| crystal | symmetry | system | functional | remark | result |
|---|---|---|---|---|---|
| KCaBe2(BO3)2F | P-31c | - | r2SCAN meta-GGA | - | mean on site force constant (K) 60 N/m; mean on site force constant (Ca) 132 N/m; mean on site force constant (Be) 263 N/m; mean on site force constant (B) 646 N/m; mean on site force constant (O) 364 N/m; mean on site force constant (F) 112 N/m |
| X1-Tm2SiO5 | - | at 300 K | r2SCAN meta-GGA | - | cubic forces at classical thermal displacements percent of harmonic 13; four phonon percent of heat carrying phonons scattering 6; tunnelling percent of conductivity 12 |
| KNaTe (potassium sodium telluride) | No. 62 | at 300 K | r²SCAN+rVV10 | - | frequency below which heat is carried (50%) 33 cm-1; frequency below which heat is carried (90%) 70 cm-1 |
| Al2Te5 (aluminum telluride) | No. 87 | - | r²SCAN+SOC | The undoped crystal's own electrons and holes change the coefficient by 10 μV/K or more up to 10¹⁸ per cm³ at 900 K, and the second set's often at heavier doping and lower temperature too. Those values hang on the gap, and on giving electrons and holes the same relaxation time. r2SCAN usually makes a gap too narrow. HSE06 gives these bands a gap of 1.58 eV | undoped conductivity over relaxation time (900 K) 0.0046 ×10¹⁸ per Ω m s |
| Y(HCO2)3 | R3m | - | r2SCAN meta-GGA | - | highest phonon frequency 3069 cm-1; mean phonon frequency 842 cm-1; Debye temperature of the mean phonon frequency 1616 K; widest phonon gap 1364 cm-1; zero point energy 156.7 meV/atom; isochoric specific heat at 298 K 0.772 J/(g K) |
| BiMg2InO6 (bismuth magnesium indium oxide) | No. 146 | - | r2SCAN meta-GGA | - | elastic constant (C15) 0.7 GPa |
| glaserite-type K3YV2O8 | - | electrons | HSE06+SOC | - | highest power factor over relaxation time (300 K) 9.8 ×10¹⁰ W/(m K² s); highest power factor over relaxation time (600 K) 23 ×10¹⁰ W/(m K² s); highest power factor over relaxation time (900 K) 30 ×10¹⁰ W/(m K² s) |
| α-LaS2 | - | - | r2SCAN meta-GGA | - | mean on site force constant (La) 119 N/m; mean on site force constant (S) 106 N/m |
| YAlTeO6 | P-31c | - | r2SCAN meta-GGA | - | electron Frohlich coupling 2.25; electron polaron binding 162 meV; electron polaron mass 0.93 m_e; hole Frohlich coupling 6.08; mean longitudinal polar phonon 70 meV |
| C10H26IKN2O6 | P-1 | electrons | r²SCAN+SOC | - | Seebeck coefficient at 300 K (doping 1e+18 per cm³) -678 μV/K; Seebeck coefficient at 300 K (doping 1e+19 per cm³) -480 μV/K; Seebeck coefficient at 300 K (doping 1e+20 per cm³) -288 μV/K; Seebeck coefficient at 300 K (doping 1e+21 per cm³) -122 μV/K |
| c-Zr3N4 | I-43d | holes | HSE06+SOC | - | highest power factor over relaxation time (300 K) 9.8 ×10¹⁰ W/(m K² s); highest power factor over relaxation time (600 K) 30 ×10¹⁰ W/(m K² s); highest power factor over relaxation time (900 K) 54 ×10¹⁰ W/(m K² s) |
| NaTlF4 (sodium thallium fluoride) | No. 152 | - | r2SCAN meta-GGA | signs depend on the cell's orientation | second-harmonic coefficient (d11) -0.03 pm/V |
| SrAsO3 | No. 1 | - | r2SCAN meta-GGA | - | highest polar longitudinal frequency 899 cm-1 |
| α-ZnP2 | No. 96 | - | r2SCAN meta-GGA | signs depend on the cell's orientation | piezoelectric strain coefficient (d14) 0.2 pC/N |
| MgHfNi2Bi2 intermetallic | No. 122 | - | r²SCAN+SOC | The undoped crystal's own electrons and holes change the coefficient by 10 μV/K or more up to 10¹⁸ per cm³ at 300 K, up to 10¹⁹ at 600 K and up to 10²⁰ at 900 K, and the second set's often at heavier doping and lower temperature too. Those values hang on the gap, and on giving electrons and holes the same relaxation time. HSE06 gives these bands a gap of 0.26 eV | undoped conductivity over relaxation time (300 K) 0.048 ×10¹⁸ per Ω m s; undoped conductivity over relaxation time (600 K) 0.94 ×10¹⁸ per Ω m s; undoped conductivity over relaxation time (900 K) 3.3 ×10¹⁸ per Ω m s |
| Ca2Pt3ZnSi4 | P-4m2 | - | r2SCAN meta-GGA | - | highest phonon energy 45 meV |
| Ba3CoMn2O9 (barium cobalt manganese oxide) | No. 12 | - | HSE06 hybrid DFT | - | electronic permittivity 5.43; refractive index 2.33; birefringence 0.402; reflectance below the gap 0.160; electronic polarisability 27.5 Å³ per formula unit |
| DyP5 | P21/m | - | r2SCAN meta-GGA | - | rms displacement at 298 K (Dy, a) 0.087 Å; rms displacement at 298 K (Dy, b) 0.075 Å; rms displacement at 298 K (Dy, c) 0.074 Å; rms displacement at 298 K (P, a) 0.086 Å; rms displacement at 298 K (P, b) 0.081 Å; rms displacement at 298 K (P, c) 0.081 Å |
| KNaNbOF5 | No. 33 | - | r2SCAN meta-GGA | - | electronic permittivity 2.12; ionic permittivity 3.45; refractive index 1.46; birefringence 0.039; reflectance below the gap 0.035; electronic polarisability 9.23 Å³ per formula unit |
| CaCuIn2 intermetallic | No. 63 | - | r2SCAN meta-GGA | without LO-TO splitting | highest zone-center phonon 187 cm-1 |
| SrSiF6 | No. 166 | electrons | r²SCAN+SOC | - | Seebeck coefficient at 600 K (doping 1e+18 per cm³) -497 μV/K; Seebeck coefficient at 600 K (doping 1e+19 per cm³) -302 μV/K; Seebeck coefficient at 600 K (doping 1e+20 per cm³) -126 μV/K |
| Cd4OS3 | No. 31 | - | r2SCAN meta-GGA | signs depend on the cell's orientation | ions' part of the Pockels coefficient (r33) 0.94 pm/V; ions' part of the Pockels coefficient (r51) -0.55 pm/V; ions' part of the Pockels coefficient (r23) -0.48 pm/V; ions' part of the Pockels coefficient (r42) -0.47 pm/V; ions' part of the Pockels coefficient (r13) -0.47 pm/V |
| Ba3SrO4 | Pm-3m | - | r2SCAN meta-GGA | - | volume 20.4 Å³/atom |
| chalcopyrite LiGaTe2 | - | - | r²SCAN+rVV10 | - | isochoric specific heat at 298 K 0.279 J/(g K) |